Simulation summary

Formula  Space group  Case  Functional  Result
In3SnGeSbAs2  R3m  -  DFT (r2SCAN)  magnetic moment 0.00 μB/atom
C₁₂H₈N₄S₂  P2₁/c, No. 14  (100) slab  r²SCAN+rVV10  γ_surf 0.12 J/m²
Nb₃CrZn₂C  Fd3̄m, No. 227  -  DFT-PBEsol  magnetic moment 0.23 μB/atom
Ca₂MgO₃  Cmcm, No. 63  treated as non-magnetic  DFT (r2SCAN)  ρ_calc 3.38 g cm⁻³; E_coh 5.42 eV atom⁻¹
CuTiTeO5  C2/m  -  r²SCAN+rVV10  mean atomic volume 11.8 Å³ per atom
SrBr₂  P4/n, No. 85  -  DFT (r2SCAN)  G-modulus 13 GPa; tensile modulus 33 GPa
CuSeS₃  P2₁2₁2₁, No. 19  -  r²SCAN+rVV10  computed band gap 0.00 eV
SmCrCoSi2  P4/nmm  (102) surface  DFT (r2SCAN)  E_vac − EF 4.24 eV
Fe₁₆Ti₇O₃₂  P4̄, No. 81  -  r²SCAN+U  ρ_calc 4.63 g cm⁻³; formation energy with respect to competing phases 66 meV/atom
Zn2ZrO4  R-3m  -  DFT (r2SCAN)  ρ_calc 5.87 g cm⁻³; formation energy with respect to competing phases 156 meV/atom; E_coh 5.24 eV atom⁻¹
Fe₂PdSn  F4̄3m, No. 216  -  DFT (r2SCAN)  ρ_calc 9.41 g cm⁻³; formation energy with respect to competing phases 179 meV/atom; E_coh 4.25 eV atom⁻¹; electronic DOS g(EF) 0.38 per eV per atom
SrNb2O5  I4/mmm  -  DFT (r2SCAN)  mean atomic volume 12.6 Å³ per atom
Ca₂Fe₂TaN₅  R3̄m, No. 166  -  DFT (r2SCAN)  computed band gap 0.00 eV
Cu₁₇Sn₁₆  P6̄m2, No. 187  -  DFT (r2SCAN)  magnetic moment 0.00 μB/atom
LiCo₄Si₈  Pm3̄m, No. 221  -  DFT (r2SCAN)  ρ_calc 5.01 g cm⁻³; E_coh 4.82 eV atom⁻¹; electronic DOS g(EF) 0.244 per eV per atom
CrIr2MoO10  P1  -  DFT (r2SCAN)  largest site-resolved magnetic moment 1.57 Bohr magnetons; volume magnetization μ0M 0.00 T; absolute DOS spin polarization at EF 0.00 %; energy of the lowest non-ferromagnetic order relative to the ferromagnetic state -6 meV per magnetic atom
Ru₃B₄  P6₃/mmc, No. 194  -  revTPSS  magnetic moment 0.00 μB/atom
SrCuN  P42/mmc  (102) surface  DFT (r2SCAN)  γ_surf 1.14 J/m²
AgBSe2  Pna21  -  r²SCAN+rVV10  magnetic moment 0.00 μB/atom
HgWI₆  P1̄, No. 2  -  r²SCAN+rVV10  formation enthalpy -0.17 eV atom⁻¹
EuNb2V2  I4/mmm  -  DFT (r2SCAN)  largest site-resolved magnetic moment 6.84 Bohr magnetons; volume magnetization μ0M 0.00 T; absolute DOS spin polarization at EF 0.00 %; energy of the lowest non-ferromagnetic order relative to the ferromagnetic state -33 meV per magnetic atom
Zr₂WN₄  P6₃/mmc, No. 194  -  DFT (r2SCAN)  ρ_calc 8.11 g cm⁻³; E_coh 6.77 eV atom⁻¹; electronic DOS g(EF) 0.14 per eV per atom
Cu₂C₃S₃  P1̄, No. 2  -  PBEsol+DMFT at 600 K with a fixed double counting, paramagnetic  paramagnetic DMFT band gap 0.0 eV; mass renormalisation factor within DMFT 1.00
NaFe₄In₅Mo₆O₃₂  P1, No. 1  -  r²SCAN+U  magnetic moment 0.00 μB/atom